First-principles data

We ran DFT-PBEsol on a (010) film of TaWSi (about 9 Å thick ({100} on the underlying tetragonal axes), with Mo for the outermost Ta) and found that its DOS within ~0.2 eV of EF is 0.822 states/eV per atom.
When Sc2CdMg3Li2Te8 [C2] is calculated with DFT-HSE06 (remark: doubtful: it includes the strain energy of another functional's geometry), the energy relative to the composition-weighted average of LiCd2ScTe4 and LiMg2ScTe4 in their I-42m forms is 0.045 meV atom⁻¹.
When Ga3PtRh11La6As9 [C222] is calculated with DFT-HSE06, the DOS within ~0.4 eV of EF is 0.510 states/eV per atom.
We ran vdW-DF3-opt2 on the (11-20) surface of Al2IrLa [R3m] (4.4 Å thick) and found that its DOS within ~0.2 eV of EF is 0.800 states/eV per atom.
When the (11-20) surface of SnTa4C2P [P-6m2] (6.5 Å thick) is calculated with DFT-r2SCAN, the work function is 4.25 eV.
We ran DFT-HSE06 on Ag2Rh4Sc2B [I4/mmm] and found that its calculated energy band gap is 0.00 eV.
We ran DFT-r2SCAN on Cr(Zr) in Zr2Si [I4/mcm] (doped with 25% chromium) and found that its a-axis length is 6.477 angstrom, its lattice parameter c is 5.214 angstrom, its mean dopant–neighbour distance over the 15 closest atoms is 3.144 angstrom and its change in cell volume per atom is -6.035 %.
When the (10-10) surface of Cu2CaSi [P63/mmc] (10.5 Å thick) is calculated with DFT-r2SCAN, the calculated energy band gap is 0.00 eV.
When La(Ta) (6-fold site) in AlTa4C3 MAX phase (doped with 4.17% lanthanum) is calculated with r2SCAN-L, the DOS within ~0.4 eV of EF is 0.274 states/eV per atom.
When the (11-20) surface of Ga3CuSc2 [P3m1] (6.3 Å thick) is calculated with DFT-PBEsol, the work function is 4.21 eV.
We ran DFT (LDA) on Cu2CdGeS4 [I-42m] and found that its absorption edge at α = 10 μm⁻¹ is 1.575 eV, its optical reflectance for 589 nm light is 28.24 %, its real part of the complex refractive index at 589 nm is 2.956, its 589 nm extinction coefficient is 0.909, its real part of the complex refractive index at 193 nm is 2.339 and its 193 nm extinction coefficient is 1.795.
We ran DFT-HSE06 on the (1 1 0) surface of AgPd2Hf [P4/mmm] (4.8 Å thick) and found that its calculated energy band gap is 0.00 eV.
We ran r2SCAN-L on Al5CoCr [P4/mmm] and found that its DOS within ~0.4 eV of EF is 0.426 states/eV per atom, its spin polarization near the Fermi level is 10.69 % and its largest local magnetic moment (spin contribution) is 2.835 μB.
We ran PET-OMat-S (machine-learned potential) on TiHfN2 [C2/m] and found that its E_form is -1.78 eV per atom.
We ran vdW-DF3-opt1 on the (1 1 0) surface of Al5AgTi4 [P4/mmm] (4.0 Å thick) (remark: doubtful: it includes the strain energy of another functional's geometry) and found that its surface energy is 1.73 J/m².
We ran DFT-r2SCAN on Al5NiCo2Ir2 [P2/m] and found that its a-axis length is 6.440 angstrom, its b-axis length is 2.896 angstrom, its lattice parameter c is 6.597 angstrom, its density is 9.397 g cm⁻³, its ⟨dNN⟩ is 2.491 angstrom and its angle between the a and c axes of the conventional cell is 91.67 degrees.
When Rh(Au) (q = 0) (next to 5 Au and 5 Hf) in Au3RhHf2 [P4mm] (24-site supercell, all Δμ = 0 relative to the elemental phases) is calculated with MACE-MPA-0 (machine-learned potential), the ΔEf is -0.42 eV.
When As(P) (q = 0) (site 2 of 2) in Ga7P2As5 [Cm] (28-site supercell, all Δμ = 0 relative to the elemental phases) is calculated with PET-OMat-S (machine-learned potential), the ΔEf is 0.16 eV.
We ran DFT-PBEsol on the (10-11) surface of Sn4AgAu2 [R-3m] (7.8 Å thick) (remark: doubtful: this method may have relaxed the cell to another structure than the given one) and found that its DOS within ~0.2 eV of EF is 0.442 states/eV per atom.
We ran r2SCAN+D3(BJ) on the (1 0 0) surface of NbGeAs [P4/nmm] (7.1 Å thick) and found that its work function is 4.43 eV.
When the (11-20) surface of AlGaTa4C2 [P-6m2] (4.6 Å thick) is calculated with DFT-PBEsol, the surface energy is 2.91 J/m².
We ran r2SCAN+D3(BJ) on WMoSSe3 [Pm] and found that its E_form is -0.77 eV per atom.
We ran MGGAC on Pd8Au2Te [C2/m] and found that its DOS within ~0.4 eV of EF is 0.764 states/eV per atom.
When the (100) surface of Mg2HfO4 [C2/m] (10.6 Å film) is calculated with DFT-r2SCAN, the ionization energy is 6.60 eV.